{"formula": "ZrTiSn", "case": "slab cut parallel to the (001) plane, about 8 Å thick (on the ordered crystal's own axes), with Pb for the outermost Sn", "xc": "PBEsol+SOC", "E_vac − E_F [eV]": 3.59}
{"formula": "Mg₂Zn₂Al", "case": "slab cut parallel to the (100) plane, about 13 Å thick (on the ordered crystal's own axes), with Ca for the outermost Mg", "xc": "mBEEF", "E_vac − E_F [eV]": 2.91}
{"formula": "HfZr2Ag", "sg": "P4/mmm", "case": "(110) surface, 6.7 Å film", "xc": "HSE06 hybrid DFT", "E_vac − E_F [eV]": 3.83}
{"formula": "La₂RuPd(110) slab", "sg": "Fm-3m, No. 225", "case": "7.5 Å film", "xc": "optB88-vdW", "E_vac − E_F [eV]": 3.41}
{"formula": "ScAu₃(100) slab", "sg": "Pmmn, No. 59", "case": "9.6 Å film", "xc": "TASK", "E_vac − E_F [eV]": 4.01}
{"formula": "Mo₂ReSe₆", "sg": "Cm, No. 8", "case": "two-dimensional structure, 2 layers", "xc": "r2SCAN+SOC", "E_vac − E_F [eV]": 4.14}
{"formula": "Y₆CSe₃S₂(010) slab", "sg": "C2/m, No. 12", "case": "17.4 Å film", "xc": "BEEF-vdW", "E_vac − E_F [eV]": 3.12}
{"formula": "TaV2N", "sg": "C2/m", "case": "(010) surface, 8.7 Å film", "xc": "DFT-LDA", "E_vac − E_F [eV]": 4.31}
{"formula": "Sr4RhAg", "sg": "C2/c", "case": "(010) surface, 14.4 Å film", "xc": "N12", "E_vac − E_F [eV]": 2.31}
{"formula": "TiMnIrSn(110) slab", "sg": "F-43m, No. 216", "case": "4.4 Å film", "xc": "r2SCAN meta-GGA", "remark": "doubtful", "E_vac − E_F [eV]": 4.38}
{"formula": "Co₃PtNi₃(0001) slab", "sg": "P6₃/m, No. 176", "case": "10.2 Å film", "xc": "DFT (PBEsol)", "E_vac − E_F [eV]": 5.23}
{"formula": "HfPtSe₂Te₂", "case": "V_{Hf} (q = 0) defect in a sheet, 36-atom cell", "xc": "r2SCAN meta-GGA", "E_vac − E_F [eV]": 5.31}
{"formula": "Ti₂TaIr", "case": "slab cut parallel to the (110) plane, about 9 Å thick, with Co for the outermost Ir", "xc": "DFT (PBEsol)", "E_vac − E_F [eV]": 4.17}
{"formula": "RbWCl₆(11-20) slab", "sg": "R-3m, No. 166", "case": "9.5 Å film", "xc": "r2SCAN+SOC", "E_vac − E_F [eV]": 5.37}
{"formula": "MoCo₂Al(110) slab", "sg": "Fm-3m, No. 225", "case": "4.1 Å film", "xc": "DFT (PBEsol)", "E_vac − E_F [eV]": 4.88}
{"formula": "W3MoC4", "sg": "Imm2", "case": "(100) surface, 7.2 Å film", "xc": "DFT (PBEsol)", "E_vac − E_F [eV]": 4.63}